* Ca2TiRh3 (space group R-3m): DFT-r2SCAN electronic density of states near the Fermi level (within about 0.2 eV) 0.751 states/eV per atom
* Sc3CrN4 (space group P2/c): DFT-r2SCAN (remark: not the ground state) volume 11 Å³/atom
* Zr2HfS2Se4 (space group P3m1), under biaxial strain of -0.75% in the (0001) plane: r2SCAN+rVV10 cell parameter a 3.708 angstrom, lattice constant c 18.34 angstrom, ρ_calc 5.634 g cm⁻³, average nearest-neighbor distance ⟨d_NN⟩ 2.622 angstrom, shortest center-to-vertex distance in the Hf coordination polyhedron 2.544 angstrom, maximum first-shell Hf–neighbour separation r_max 2.670 angstrom
* ordered AgAlSe0.5S1.5 (space group C2/m): vdW-DF3-opt2 electron effective mass m* 0.47 m₀
* Cs2NpBr6 (space group Fm-3m): DFT-r2SCAN (remark: not the ground state; doubtful) polycrystalline P-wave velocity 2.000 km/s, polycrystalline shear wave velocity 1.103 km/s, θ_D^el 108.2 K
* Zr2InC MAX phase: DFT-HSE06 volume 18 Å³/atom
* BaSrYVO6 (space group I-4), on the lattice of BaSrYTaO6: DFT-PBEsol theoretical lowest direct band-gap energy E_dir 1.537 eV
* pyrochlore lanthanum stannate, uniaxially strained by +1.5% along [110]: DFT-HSE06 ρ_calc 6.752 g cm⁻³, average nearest-neighbor distance ⟨d_NN⟩ 2.143 angstrom, shortest center-to-vertex distance in the Sn coordination polyhedron 2.071 angstrom, maximum first-shell Sn–neighbour separation r_max 2.101 angstrom, mean lateral strain ε_lat -0.430 %